Calculated properties

BiMgIn2O6 [R3] | r2SCAN | conduction-band effective mass 0.59 m_e
CsCaPmCl6 [P-31c] | r2SCAN+rVV10 | conduction-band effective mass 10.00 m_e
Ba3Ta2Se8 [P2] | r2SCAN+rVV10 | conduction-band effective mass 0.50 m_e
CsIF6 [R-3] | r2SCAN | conduction-band effective mass 3.60 m_e